Computed values

| Formula | Symmetry | Case | Functional | Remark | Enthalpy of formation [eV per atom] |
|---|---|---|---|---|---|
| Sn₃P₄ | R3̄m, #166 | - | PET-MAD-S 1.6 (machine-learned potential) | - | 0.04 |
| Ga₆In₂As₇Sb | Cm, #8 | - | hybrid DFT (HSE06) | - | -0.39 |
| Ti₆PtGe₂ | P6̄2m, #189 | - | PET-OMat-S (machine-learned potential) | - | -0.62 |
| NiV₂Se₆ | C2/m, #12 | - | HSE06+D3(BJ) | doubtful: it includes the strain energy of another functional's geometry | -0.61 |
| KNaBeGeCl₆ | R3, #146 | - | optB86b-vdW | doubtful: it includes the strain energy of another functional's geometry | -1.59 |
| MgYSc₂Zn₄ | R3̄m, #166 | - | SG4 | doubtful: it includes the strain energy of another functional's geometry | -0.29 |
| Ti₅Ni₃ | Im3̄m, #229 | - | DFT (r2SCAN) | - | -0.19 |
| Cd₄Sn₃GeAs₈ | I4̄m2, #119 | - | DFT (r2SCAN) | - | -0.15 |
| TaGaOBr₃Cl | P1, #1 | - | r2SCAN+rVV10 | doubtful: it includes the strain energy of another functional's geometry | -1.56 |
| NbPtS₂Se₂ | Pm, #6 | 2D slab, 1 monolayer | optB88-vdW | doubtful: it includes the strain energy of another functional's geometry | -0.57 |
| K₂BeGeCl₆ | R3, #146 | - | DFT (PBEsol) | - | -1.50 |
| TiNb₂C | P6₃/mmc, #194 | - | hybrid DFT (HSE06) | doubtful: it includes the strain energy of another functional's geometry | -0.38 |
| Ca₂LuSbO₆ | R3̄, #148 | - | MACE-MPA-0 (machine-learned potential) | - | -2.88 |
| TiNbCo₂Cu | Pmc2₁, #26 | - | DFT (LDA) | - | -0.20 |
| NbNi₂ | P6₃/mmc, #194 | - | hybrid DFT (HSE06) | doubtful: it includes the strain energy of another functional's geometry | -0.02 |
| In3AsSSe2 | Pmn21 | - | BEEF-vdW | doubtful: it includes the strain energy of another functional's geometry | -0.43 |
| CuPtSb | F4̄3m, #216 | - | BLYP | doubtful: it includes the strain energy of another functional's geometry | -0.17 |
| Sr₂Ag₂In | C2/c, #15 | - | DFT (LDA) | - | -0.43 |
| Nb₃Ru₄Al | P4/mmm, #123 | - | PET-MAD-S 1.6 (machine-learned potential) | - | -0.44 |
| Nb₃Ga₂C | P4₁32, #213 | - | PET-OMAD-S (machine-learned potential) | - | -0.48 |
| Rh₅Co₇ | P3m1, #156 | - | optB88-vdW | doubtful: it includes the strain energy of another functional's geometry | 0.09 |
| Mo2TaNb3Al2C6 | Pm | - | BEEF-vdW | doubtful: it includes the strain energy of another functional's geometry | -0.22 |
| GaAl4P2Sb2As | C2 | - | DFT (PBEsol) | - | -0.28 |
| AcOCl | P4/nmm, #129 | - | DFT (PBEsol) | - | -3.26 |
| RaF2 | Fm-3m | - | DFT (r2SCAN) | - | -4.07 |
| Zn3Se2Te | P63mc | - | DFT (r2SCAN) | - | -0.72 |
| Ge₅Se₃S₃ | Cm, #8 | - | DFT (LDA) | doubtful: it includes the strain energy of another functional's geometry | -0.28 |
| SrAuBi | P-6m2 | - | PET-OMat-S (machine-learned potential) | - | -0.68 |
| PdCu₄ | I4/m, #87 | - | DFT (PBEsol) | - | -0.07 |
| KMg₂Cd₂As₃ | R3̄m, #166 | - | hybrid DFT (HSE06) | - | -0.57 |
| Ga4SeS3 | C2/m | - | r2SCAN+D3(BJ) | - | -0.79 |
| Si₃GeS₄Se₄ | P1, #1 | - | rev-vdW-DF2 | - | -0.50 |